| formula | space group | system | theory | remark | result |
|---|---|---|---|---|---|
| solid NiCl2 | R-3m | etch reaction NiCl2(s) + DME(g) → NiCl2(DME)(g) (DME = 1,2-dimethoxyethane) | r2SCAN+rVV10 | - | overall reaction energy per atom removed 1.14 eV |
| gas-phase reaction SiH2(NHtBu)2 + NH3 → SiH2(NH2)(NHtBu) + tBuNH2 | - | - | transition-state theory on r2SCAN-D4//PBE0-D3(BJ) | not checked against measurements; the barrier from the reactants' complex may be much higher | log10 of the rate per molecule in s⁻¹ under 100 Pa of the co-reactant (200 °C) -9.5; log10 of the rate per molecule in s⁻¹ under 100 Pa of the co-reactant (300 °C) -7.6; log10 of the rate per molecule in s⁻¹ under 100 Pa of the co-reactant (400 °C) -6.2 |
| oxygen atom transfer from adsorbed WO((CH3)3CN) to the W(110) surface leaving adsorbed W((CH3)3CN) | - | - | harmonic transition-state theory on r2SCAN+rVV10//rev-vdW-DF2 | the same calculation in rev-vdW-DF2 missed its lab check on barriers; a bond is so stretched that an adsorbate may be little more than its pieces; a ligand is bound by another atom than usual; the saddle has no imaginary mode on a rigid slab; the barrier may be too low, as DFT didn't follow the whole path | log10 of the backward rate constant in s⁻¹ (300 °C, per site at unit coverages) 0.5 |
| amorphous phase of In-Ga-Zn-O with 2:1:2 cation stoichiometry | - | O atom (bonded to 2 In and 2 Zn at 1.97 to 2.19 Å), quenched structure 1, no defects | LAK on r2SCAN geometries | such values missed their lab check; a learned potential made the glass | quadrupole coupling C_Q of ¹⁷O -1.97 MHz |
| reaction H2O* + Cl* → HCl* + OH* on Ni-terminated δ-Ni2Si(100) (axes b < a < c) | - | - | rev-vdW-DF2 | not checked against measurements | reaction energy (each species adsorbed separately) 0.80 eV |
| OH-terminated amorphous SiO2 (4.1 OH nm⁻²) | - | reaction O-H* + SiCl4 → O-SiCl3* + HCl, in-plane cell area 1.45 nm² | rev-vdW-DF2//r2SCAN+rVV10 | r2SCAN+rVV10 missed its lab check on barriers; one patch of a glass that a learned potential made; the slab has a lower form | transition-state energy (relative to the separated reactants) 0.58 eV |
| gas-phase dissociation B(allyl)Me2 → BMe2 + allyl | - | - | B2GP-PLYP-D3(BJ)//ωB97X-D3(BJ) | not checked against measurements | bond dissociation energy at 0 K 3.67 eV |
| B2 RuAl | Pm-3m | Hf on Ru's site | RPBE | not checked against measurements | relaxation volume 10.2 Å³; slope of the formation energy with tensile biaxial strain in the (001) plane -131 meV/%; slope of the formation energy with tensile strain under uniaxial stress along [100] -45 meV/% |